First-principles data

hexagonal SnPd₂ (P-62m, No. 189), neutral point defect V_Sn (9-fold site), supercell size: 27 atoms, chemical potential limit: Sn-rich | MACE-MPA-0 (machine-learned potential) | formation enthalpy: 2.14 eV
Ga7AlN5P3 (Pm), neutral Ga vacancy (site 1 of 7), 32-atom cell, from the pure elements | r2SCAN | formation enthalpy: 3.96 eV
HfSnO4 (P-421m), neutral H interstitial, 24-atom cell, from the pure elements | HSE06 (remark: doubtful: it includes the strain energy of another functional's geometry) | formation enthalpy: 2.02 eV
tetragonal SnIn₂AgSr (I4mm, No. 107), neutral point defect V_Sr, 25-atom cell, chemical potentials of the pure elements | r2SCAN | formation enthalpy: 2.90 eV
monoclinic Sn₂Cd₂AsSb₃ (C2, No. 5), neutral point defect Heᵢ, 32-atom cell, chemical potentials of the pure elements | HSE06 (remark: doubtful: it includes the strain energy of another functional's geometry) | formation enthalpy: 0.44 eV
monoclinic Ga₄N₃As (Pm, No. 6), neutral point defect V_N (site 3 of 3), 32-atom cell, chemical potentials of the pure elements | r2SCAN+D4+SOC (remark: doubtful: it includes the strain energy of another functional's geometry) | formation enthalpy: 2.09 eV
SnPt3Se8 (P-3m1), neutral Se vacancy (site 1 of 4), 36-atom cell, from the pure elements | r2SCAN+D3(BJ) | formation enthalpy: 2.09 eV
hexagonal SnSc₄C₂Se (P-6m2, No. 187), neutral point defect Se_Sn, 32-atom cell, chemical potentials of the pure elements | PET-OMat-S (machine-learned potential) | formation enthalpy: -0.65 eV
AlSi2O6 (C222), neutral Al-on-Si antisite, 36-atom cell, from the pure elements | r2SCAN | formation enthalpy: 2.94 eV
monoclinic Zn₇S₆Se (Cm, No. 8), neutral point defect V_Zn (site 3 of 7), 28-atom cell, chemical potentials of the pure elements | r2SCAN | formation enthalpy: 4.48 eV
Ca2Pt4Zn3Ga (P-4m2), neutral Ga-on-Pt antisite (site 1 of 3), 30-atom cell, from the pure elements | AM05 (remark: doubtful: it includes the strain energy of another functional's geometry) | formation enthalpy: 0.84 eV
In6PAs5 (R3), neutral Cu interstitial, 24-atom cell, from the pure elements | HSE06 (remark: doubtful: it includes the strain energy of another functional's geometry) | formation enthalpy: 1.69 eV
tetragonal Ni₃Pt₃Fe₂ (I4₁22, No. 98), neutral point defect Fe_Pt (next to 4 Fe, 4 Ni and 4 Pt), 32-atom cell, chemical potentials of the pure elements | r2SCAN | formation enthalpy: 0.32 eV
Sc4In2AlN7 (C2/m), neutral Sc-on-In antisite, 42-atom cell, from the pure elements | PBEsol | formation enthalpy: -4.63 eV
monoclinic TcKO₃ (P2₁/m, No. 11), neutral point defect V_O (4-fold site), 30-atom cell, chemical potentials of the pure elements | HSE06 (remark: doubtful: it includes the strain energy of another functional's geometry) | formation enthalpy: 3.11 eV
triclinic Ga₃Zn₇ (P-1, No. 2), neutral point defect Ga_Zn (site 3 of 4), supercell size: 30 atoms, chemical potential limit: Zn-rich | LDA (remark: doubtful: it includes the strain energy of another functional's geometry) | formation enthalpy: -0.14 eV
Cs3KCl4 (Cmmm), neutral Cs-on-K antisite, 32-atom cell, from the pure elements | PET-OMat-S (machine-learned potential) | formation enthalpy: -0.14 eV
V3Ru (Fm-3m), neutral Ru vacancy, 32-atom cell, Ru-rich | MS0 (remark: doubtful: it includes the strain energy of another functional's geometry) | formation enthalpy: 4.90 eV
orthorhombic In₃P₂As (Pmm2, No. 25), neutral point defect V_P (site 1 of 3), 24-atom cell, chemical potentials of the pure elements | LDA (remark: doubtful: it includes the strain energy of another functional's geometry) | formation enthalpy: 2.58 eV
NbVGe2Sb2 (P4mm), neutral V-on-Nb antisite, 24-atom cell, from the pure elements | rev-vdW-DF2 (remark: doubtful: it includes the strain energy of another functional's geometry) | formation enthalpy: 0.50 eV
triclinic Sn₅Ge₅Si₆ (P1, No. 1), neutral point defect Sn_Ge (site 1 of 5), 32-atom cell, chemical potentials of the pure elements | HSE06 (remark: doubtful: it includes the strain energy of another functional's geometry) | formation enthalpy: 0.07 eV
rhombohedral Au₄YMg₂Sr (R-3m, No. 166), neutral point defect Au_Mg, 32-atom cell, chemical potentials of the pure elements | r2SCAN+SOC | formation enthalpy: 0.36 eV
tetragonal ZnPd₂V (P4/mmm, No. 123), neutral point defect Pd_Zn, 32-atom cell, chemical potentials of the pure elements | PBEsol | formation enthalpy: 0.57 eV
monoclinic Pd₂Ca₃As₄ (C2/m, No. 12), neutral point defect V_As (next to 2 As and 1 Pd), 36-atom cell, chemical potentials of the pure elements | PET-OMAD-S (machine-learned potential) | formation enthalpy: 0.93 eV
BaPt2P2 (I4/mmm), neutral Ba vacancy, 25-atom cell, from the pure elements | r2SCAN | formation enthalpy: 3.98 eV
LaPdGaN (P4/nmm), neutral Ga vacancy, 32-atom cell, from the pure elements | r2SCAN+D3(BJ)-ATM | formation enthalpy: 2.10 eV
orthorhombic HfInCuO₄ (Pmc2₁, No. 26), neutral point defect V_O (next to 2 Cu and 1 Hf), 28-atom cell, chemical potentials of the pure elements | HSE06 (remark: doubtful: it includes the strain energy of another functional's geometry) | formation enthalpy: 3.43 eV
MgRuAs (P4/nmm), neutral Ru vacancy, 24-atom cell, from the pure elements | PBEsol | formation enthalpy: 0.52 eV
Ba4SrSn3O12 (Im-3m), neutral Sn interstitial, 40-atom cell, from the pure elements | r2SCAN (remark: doubtful: it includes the strain energy of another functional's geometry) | formation enthalpy: -1.97 eV
cubic Sc₂LaO₄ (Fd-3m, No. 227), neutral point defect Oᵢ, 56-atom cell, chemical potentials of the pure elements | LDA (remark: doubtful: it includes the strain energy of another functional's geometry) | formation enthalpy: -6.18 eV
rhombohedral AlInO₂ (R-3m, No. 166), neutral point defect Oᵢ, 28-atom cell, chemical potentials of the pure elements | r2SCAN | formation enthalpy: -0.22 eV
Sc2ZrGaN (P4/mmm), neutral N interstitial, 40-atom cell, from the pure elements | r2SCAN+SOC (remark: doubtful: it includes the strain energy of another functional's geometry) | formation enthalpy: -1.76 eV